| Crystal | Symmetry | Case | Method | Remark | Result |
|---|---|---|---|---|---|
| CsMgSb | P4/nmm | - | PET-OMAD-S (machine-learned potential) | - | VRH shear modulus G 11.70 GPa; Young's modulus (Voigt–Reuss–Hill average) 29.17 GPa; stiffness matrix element C11 43.27 GPa; stiffness matrix element C12 6.63 GPa; stiffness matrix element C13 12.13 GPa; stiffness matrix element C33 26.86 GPa |
| tetragonal MoAl₄ | I4/m | - | LDA (VWN) | - | electronic density of states near the Fermi level (within about 0.2 eV) 0.521 states/eV per atom |
| monoclinic Al₂TeSSe | Cc | cell parameters taken from Ga₂TeSSe | r²SCAN | - | ε(0) 7 |
| tetragonal Ta₂Mo | P4/mmm | - | HSE03 | - | electronic density of states near the Fermi level (within about 0.4 eV) 0.825 states/eV per atom |
| cubic ScCo₂Pb | Fm3̄m | - | HSE | - | electronic density of states near the Fermi level (within about 0.2 eV) 0.458 states/eV per atom; electron spin polarization in an energy window around EF -58.07 %; highest spin moment of any atom 1.861 Bohr magnetons |
| Ti4Pt4In2BiSb | I-4 | - | r²SCAN | - | hole eff. mass (directional harmonic avg.) 0.732 m_0; highest phonon frequency at q = 0 for the cell used in the calculation 258.6 cm⁻¹; Ti₂Pt₂InSb–Ti₂Pt₂InBi mixing energy (I4̄2d endmembers as reference) 0.766 meV/atom |
| cubic MgLa₃N | Pm3̄m | - | GGA-PBEsol | - | enthalpy of formation -0.6 eV/atom |
| orthorhombic MgSeO₄ | Pmn2₁ | - | GGA-PBEsol | - | bulk elastic modulus 69 GPa |
| trigonal ordered ZrS₁.₅Te₀.₅ | P3m1 | cell parameters taken from Sn₂S₃Te | rVV10 | - | average nearest-neighbor distance 2.656 angstrom; average Zr-site bond length (6 nearest neighbors) 2.689 angstrom |
| AgPd2Sn | P4mm | - | r²SCAN | - | density 10.47 g/cm3; average nearest-neighbor distance 2.765 angstrom; lattice parameter a 3.512 angstrom; unit cell dimension c 5.646 angstrom; average Pd-site bond length (12 nearest neighbors) 2.954 angstrom |
| orthorhombic YCoAl₂ | Cmcm | +1.5% uniaxial deformation along [100], cell otherwise fixed | GGA-PBEsol | without LO-TO splitting | ω_max(Γ) 343 cm⁻¹ |
| LiNCO | Cmcm | - | evGW0@r2SCAN | - | theoretical Eg^dir 8.519 eV |